Calculated properties

[PBE0@PBE] hexagonal lanthanum oxide: calculated E_g (direct) = 6.540 eV; vs measured: La2O3 (C-form, Ia-3): optical gap 5.6 eV (film, onset of strong absorption, UV absorption edge)
[LDA] FePdSb (P4/nmm, #129), ↑↓↑↓ spin order: max. atomic spin moment m_s = 1.787 μB, energy relative to the FM-initialized state = 160.0 meV per Fe atom
[PET-MAD-S 1.6 (machine-learned potential)] TaWTiS₆ (Cm, #8) (remark: doubtful: it includes the strain energy of another functional's geometry): formation energy per atom = -1.16 eV atom⁻¹
[SevenNet-0 (machine-learned potential)] MnNi₆Ga (P4/mmm, #123): Hill shear modulus = 50.12 GPa, modulus of elasticity (Hill average) = 135.2 GPa, C11 = 189.3 GPa, C12 = 122.9 GPa, C13 = 132.1 GPa, C33 = 187.9 GPa
[r2SCAN] ZrMoSi₂C₄ (P3m1, #156), P3m1 atomic arrangement with 40% mixed pairs: average volume per atom = 12.5 A^3/atom
[r2SCAN] CrRh₂Pb (I4/mmm, #139), (001) plane strained biaxially by -1%: magnetization M = 0.00 μB per atom
[PET-OMat-S (machine-learned potential)] Li₂MgNi₃H₉ (P3̄m1, #164), (0001) plane strained biaxially by -1.5%: strain energy per atom = 1.953 meV atom⁻¹, avg. in-plane stress (+ = tension) = -2.910 GPa
[r2SCAN] Sr₂CuSO₆ (I4/m, #87): average volume per atom = 11.0 A^3/atom
[PBEsol] Pb₄MnSe₂Te₃ (I4mm, #107), (001) plane strained biaxially by -2.4% (remark: not the ground state): average volume per atom = 28.3 A^3/atom
[HSE06] Ag₇Zn₃ (C2/m, #12): density of states within about 0.2 eV of the Fermi energy = 0.228 states/eV per atom
[vdW-DF-C09] Ca₈Co (Fm3̄m, #225), +0.75% [110] uniaxial strain (remark: doubtful): density of states within about 0.2 eV of the Fermi energy = 0.683 states/eV per atom
[r2SCAN] cubic lanthanum aluminate, (001) plane strained biaxially by +1%: strain energy per atom = 2.447 meV atom⁻¹, avg. in-plane stress (+ = tension) = 3.818 GPa